Computed values

MnBa$_{2}$Rb$_{5}$Si$_{2}$ (Amm2, #38)
functional: DFT (r2SCAN)
mean atomic volume: 57.7 A^3/atom

MnSn (P63/mmc)
functional: DFT (r2SCAN)
remark: the magnetic order is undecided
magnetization M: 1.64 Bohr magnetons per atom

ReWP (F-43m, #216)
functional: rev-vdW-DF2
calculated band-gap energy: 0.00 eV

Bi$_{2}$AgO$_{2}$I$_{3}$ (C222$_{1}$, #20)
functional: r2SCAN+rVV10
formation energy per atom: -0.81 eV per atom